Computed values

According to DFT-r2SCAN, a Zn atom (bonded to 4 O; 3.32 Å from the defect) at an O vacancy (charge +2; the missing O was bonded to 1 Ga and 2 Zn; nearest metals Zn at 2.1 Å, Zn at 3.1 Å, Zn at 3.3 Å, Zn at 3.4 Å and In at 3.4 Å) in a-InGaZnO4 at a low density of 5.24 g/cm³ (remark: such values missed their lab check; a learned potential made the glass; includes a lasting rearrangement of the glass; the sign means little, as η is near 1) has a C_Q(⁶⁷Zn) of -22.3 MHz and a quadrupolar asymmetry parameter ηQ of 0.94.